DFT results

reaction Rh(hfac)(CO)2(g) + 5/2 H2(g) → Rh(s) + 2 CF3CHO(g) + 2 CO(g) + CH4(g), hfac: hexafluoroacetylacetonate | RPBE//rev-vdW-DF2 (remark: this method missed its lab check, putting depositions too far uphill) | ΔE_elec of reaction: 0.54 eV | reaction free energy at 200 °C with each gas at 1 bar: -0.85 eV | reaction free energy at 300 °C with each gas at 1 bar: -1.18 eV | reaction free energy at 400 °C with each gas at 1 bar: -1.49 eV
reaction Cu(hfac)(vtms)(g) + 2 Al(CH3CH(CH2)CH3)3(g) → CuAl2(s) + vtms(g) + 3/5 CF2CCHCCF(g) + 11/10 CH3CH(CH3)CH3(g) + 49/10 CH3C(CH2)CH3(g) + 2 CO(g) + 21/5 HF(g), hfac: hexafluoroacetylacetonate, vtms: vinyltrimethylsilane, SiC5H12 | rev-vdW-DF2 (remark: this method missed its lab check, putting depositions too far uphill) | ΔE_elec of reaction: 5.43 eV | reaction free energy at 200 °C with each gas at 1 bar: -3.51 eV | reaction free energy at 300 °C with each gas at 1 bar: -5.22 eV | reaction free energy at 400 °C with each gas at 1 bar: -6.93 eV
reaction 2 Ni(acac)2(g) + 7 AlH3(N(CH3)3)(g) → Ni2Al3(s) + 4 AlH2(acac)(g) + 7 N(CH3)3(g) + 13/2 H2(g), acac: acetylacetonate | RPBE//rev-vdW-DF2 (remark: this method missed its lab check, putting depositions too far uphill) | ΔE_elec of reaction: -9.40 eV | reaction free energy at 200 °C with each gas at 1 bar: -15.11 eV | reaction free energy at 300 °C with each gas at 1 bar: -16.20 eV | reaction free energy at 400 °C with each gas at 1 bar: -17.29 eV
reaction Co(iPr-amd)2(g) + SiH3CH3(g) → CoSi(s) + 4 CH3CCH(g) + 2 CH3CN(g) + 1/2 C2H4(g) + 8 H2(g) + N2(g), iPr-amd: N,N'-diisopropylacetamidinate | optB88-vdW//rev-vdW-DF2 (remark: this method missed its lab check, putting depositions too far uphill) | ΔE_elec of reaction: 12.10 eV | reaction free energy at 200 °C with each gas at 1 bar: 0.61 eV | reaction free energy at 300 °C with each gas at 1 bar: -1.36 eV | reaction free energy at 400 °C with each gas at 1 bar: -3.34 eV
the reaction NiCl2(g) + HCOOH(g) → Ni(s) + CO2(g) + 2 HCl(g) | r2SCAN+rVV10//rev-vdW-DF2 (remark: this method missed its lab check, putting depositions too far uphill) | ΔE_elec of reaction: -1.00 eV | reaction free energy at 200 °C with each gas at 1 bar: -1.58 eV | reaction free energy at 300 °C with each gas at 1 bar: -1.66 eV | reaction free energy at 400 °C with each gas at 1 bar: -1.75 eV
reaction Ni(EtCp)2(g) + SiH3Cl(g) → NiSi(s) + 2 cyclo[C(CHCH3)CHCHCHCH](g) + 2 H2(g) + HCl(g) | r2SCAN+rVV10//rev-vdW-DF2 (remark: this method missed its lab check, putting depositions too far uphill) | ΔE_elec of reaction: 1.70 eV | reaction free energy at 200 °C with each gas at 1 bar: -0.52 eV | reaction free energy at 300 °C with each gas at 1 bar: -0.91 eV | reaction free energy at 400 °C with each gas at 1 bar: -1.30 eV
reaction Mo(CO)6(g) + N2H4(g) → MoN(s) + 6 CO(g) + 1/2 H2(g) + NH3(g) | rev-vdW-DF2 (remark: this method missed its lab check, putting depositions too far uphill) | ΔE_elec of reaction: 2.88 eV | reaction free energy at 200 °C with each gas at 1 bar: -1.26 eV | reaction free energy at 300 °C with each gas at 1 bar: -2.02 eV | reaction free energy at 400 °C with each gas at 1 bar: -2.77 eV
reaction of 5 Ti(CH3CH(CH3)O)4 with 3 Si2H6, both gaseous, to give solid Ti5Si3 plus 20 CH3C(CH3)O, 13 H2 and 3 SiH4 in the gas phase | r2SCAN+rVV10//rev-vdW-DF2 (remark: this method missed its lab check, putting depositions too far uphill) | ΔE_elec of reaction: 31.69 eV | reaction free energy at 200 °C with each gas at 1 bar: 7.97 eV | reaction free energy at 300 °C with each gas at 1 bar: 3.80 eV | reaction free energy at 400 °C with each gas at 1 bar: -0.37 eV
reaction Ru(EtCp)(dmpd)(g) + 38/3 O3(g) → Ru(s) + 14 CO2(g) + 10 H2O(g), dmpd: 2,4-dimethylpentadienyl | optB88-vdW//rev-vdW-DF2 (remark: this method missed its lab check, putting depositions too far uphill) | ΔE_elec of reaction: -95.78 eV | reaction free energy at 200 °C with each gas at 1 bar: -102.21 eV | reaction free energy at 300 °C with each gas at 1 bar: -103.66 eV | reaction free energy at 400 °C with each gas at 1 bar: -105.08 eV
reaction Co(acac)2(g) + 2 SiH3CH3(g) → CoSi2(s) + 2 CH3CCH(g) + C2H4(g) + 2 HCHO(g) + 2 CO(g) + 5 H2(g), acac: acetylacetonate | r2SCAN+rVV10//rev-vdW-DF2 (remark: this method missed its lab check, putting depositions too far uphill) | ΔE_elec of reaction: 10.08 eV | reaction free energy at 200 °C with each gas at 1 bar: 2.96 eV | reaction free energy at 300 °C with each gas at 1 bar: 1.70 eV | reaction free energy at 400 °C with each gas at 1 bar: 0.43 eV
the reaction ZrCpCl3(g) + 23/3 SiH2Cl2(g) → ZrSi2(s) + 17/3 SiCl2(g) + 5/2 C2H4(g) + 5/3 H2(g) + 7 HCl(g) | optB88-vdW//rev-vdW-DF2 (remark: this method missed its lab check, putting depositions too far uphill) | ΔE_elec of reaction: 14.71 eV | reaction free energy at 200 °C with each gas at 1 bar: 8.97 eV | reaction free energy at 300 °C with each gas at 1 bar: 7.82 eV | reaction free energy at 400 °C with each gas at 1 bar: 6.68 eV
the reaction Cu(P(CH3)3)Cp(g) + 1/6 (CH3)3CNH2(g) → Cu(s) + CpH(g) + P(CH3)3(g) + 1/6 CH3CCH(g) + 1/6 HCN(g) | RPBE//rev-vdW-DF2 (remark: this method missed its lab check, putting depositions too far uphill) | ΔE_elec of reaction: 0.44 eV | reaction free energy at 200 °C with each gas at 1 bar: -0.44 eV | reaction free energy at 300 °C with each gas at 1 bar: -0.60 eV | reaction free energy at 400 °C with each gas at 1 bar: -0.76 eV
PtF6(g) + 3 SiH(CH3)3(g) → Pt(s) + 3 SiF(CH3)3(g) + 3 HF(g) | optB88-vdW//rev-vdW-DF2 (remark: this method missed its lab check, putting depositions too far uphill) | ΔE_elec of reaction: -12.60 eV | reaction free energy at 200 °C with each gas at 1 bar: -13.72 eV | reaction free energy at 300 °C with each gas at 1 bar: -13.98 eV | reaction free energy at 400 °C with each gas at 1 bar: -14.25 eV
reaction Ir(EtCp)(cod)(g) + 1/2 CH3OH(g) → Ir(s) + cod(g) + EtCpH(g) + 1/2 HCHO(g), EtCpH: 1-ethylcyclopentadiene, cod: 1,5-cyclooctadiene | rev-vdW-DF2 (remark: this method missed its lab check, putting depositions too far uphill) | ΔE_elec of reaction: 0.48 eV | reaction free energy at 200 °C with each gas at 1 bar: -0.58 eV | reaction free energy at 300 °C with each gas at 1 bar: -0.79 eV | reaction free energy at 400 °C with each gas at 1 bar: -0.99 eV
the reaction 4 W(s) + B2H6(g) → 2 W2B(s) + 3 H2(g) | rev-vdW-DF2 (remark: not checked against measurements) | ΔE_elec of reaction: -1.68 eV | reaction free energy at 200 °C with each gas at 1 bar: -3.09 eV | reaction free energy at 300 °C with each gas at 1 bar: -3.31 eV | reaction free energy at 400 °C with each gas at 1 bar: -3.54 eV
the reaction TiI4(g) + 4 SiH3CH3(g) → TiSi2(s) + 2 SiI2(g) + 4 H2(g) + 4 CH4(g) | RPBE//rev-vdW-DF2 (remark: this method missed its lab check, putting depositions too far uphill) | ΔE_elec of reaction: 1.45 eV | reaction free energy at 200 °C with each gas at 1 bar: -1.25 eV | reaction free energy at 300 °C with each gas at 1 bar: -1.80 eV | reaction free energy at 400 °C with each gas at 1 bar: -2.36 eV
reaction Hf(N(CH3)2)3Cp(g) + 2 SiH3Cl(g) → HfSi(s) + SiCl2(g) + 4 C2H4(g) + 3 HCN(g) + 5 H2(g) | optB88-vdW//rev-vdW-DF2 (remark: this method missed its lab check, putting depositions too far uphill) | ΔE_elec of reaction: 9.47 eV | reaction free energy at 200 °C with each gas at 1 bar: 1.60 eV | reaction free energy at 300 °C with each gas at 1 bar: 0.18 eV | reaction free energy at 400 °C with each gas at 1 bar: -1.24 eV
reaction Ni(iPr-amd)2(g) + Al(CH3)3(g) → NiAl(s) + HiPr-amd(g) + CH3CHCH2(g) + 5/3 CH3CCH(g) + CH3CN(g) + HCN(g) + 25/6 H2(g), HiPr-amd: N,N'-diisopropylacetamidine, iPr-amd: N,N'-diisopropylacetamidinate | r2SCAN+rVV10//rev-vdW-DF2 (remark: this method missed its lab check, putting depositions too far uphill) | ΔE_elec of reaction: 6.68 eV | reaction free energy at 200 °C with each gas at 1 bar: 0.19 eV | reaction free energy at 300 °C with each gas at 1 bar: -0.94 eV | reaction free energy at 400 °C with each gas at 1 bar: -2.06 eV
Mo(C6H6)2(g) + 18 N2H4(g) → Mo(s) + 12 HCN(g) + 24 NH3(g) | rev-vdW-DF2 (remark: this method missed its lab check, putting depositions too far uphill) | ΔE_elec of reaction: -9.81 eV | reaction free energy at 200 °C with each gas at 1 bar: -24.55 eV | reaction free energy at 300 °C with each gas at 1 bar: -27.23 eV | reaction free energy at 400 °C with each gas at 1 bar: -29.93 eV
reaction 3 Rh(acac)3(g) + 4 SiH3CH3(g) → Rh3Si4(s) + 9 CH3CCH(g) + 4 CH2CO(g) + 14 CO(g) + 43/2 H2(g), acac: acetylacetonate | RPBE//rev-vdW-DF2 (remark: this method missed its lab check, putting depositions too far uphill) | ΔE_elec of reaction: 33.49 eV | reaction free energy at 200 °C with each gas at 1 bar: -1.22 eV | reaction free energy at 300 °C with each gas at 1 bar: -7.29 eV | reaction free energy at 400 °C with each gas at 1 bar: -13.37 eV
the reaction Al(CH3CH(CH2)CH3)3(g) + Ru(EtCp)2(g) → RuAl(s) + 3 CH3C(CH2)CH3(g) + 14/3 CH3CCH(g) + 7/6 H2(g) | RPBE//rev-vdW-DF2 (remark: this method missed its lab check, putting depositions too far uphill) | ΔE_elec of reaction: 7.30 eV | reaction free energy at 200 °C with each gas at 1 bar: 0.87 eV | reaction free energy at 300 °C with each gas at 1 bar: -0.31 eV | reaction free energy at 400 °C with each gas at 1 bar: -1.48 eV
reaction MoOCl4(g) + 3 SiH3CH3(g) → MoSi2(s) + SiCl4(g) + CO(g) + 6 H2(g) + 2 CH3(g) | optB88-vdW//rev-vdW-DF2 (remark: this method missed its lab check, putting depositions too far uphill) | ΔE_elec of reaction: 3.25 eV | reaction free energy at 200 °C with each gas at 1 bar: -0.71 eV | reaction free energy at 300 °C with each gas at 1 bar: -1.39 eV | reaction free energy at 400 °C with each gas at 1 bar: -2.08 eV
reaction Zr(N(CH3)2)4(g) + 3 Al(CH3)3(g) → ZrAl3(s) + 4 CH3NCH2(g) + 5/2 C2H6(g) + 4 CH4(g) | RPBE//rev-vdW-DF2 (remark: this method missed its lab check, putting depositions too far uphill) | ΔE_elec of reaction: -0.52 eV | reaction free energy at 200 °C with each gas at 1 bar: -3.83 eV | reaction free energy at 300 °C with each gas at 1 bar: -4.49 eV | reaction free energy at 400 °C with each gas at 1 bar: -5.13 eV
reaction 3 MoF5(g) + 6 SiH3CH3(g) → Mo3Si(s) + 5 SiF3CH3(g) + 9 H2(g) + CH3(g) | optB88-vdW//rev-vdW-DF2 (remark: this method missed its lab check, putting depositions too far uphill) | ΔE_elec of reaction: -17.26 eV | reaction free energy at 200 °C with each gas at 1 bar: -19.86 eV | reaction free energy at 300 °C with each gas at 1 bar: -20.34 eV | reaction free energy at 400 °C with each gas at 1 bar: -20.84 eV